According to PBE+U, MnLi2F4 (space group Cmmm) (biaxial ε_∥ = -1%, (001) plane) has a total magnetic moment per atom of 0.71 Bohr magnetons per atom.
According to PBE+U, Li3SbNi2O6 (space group C2/m) has a total magnetic moment per atom of 0.33 Bohr magnetons per atom.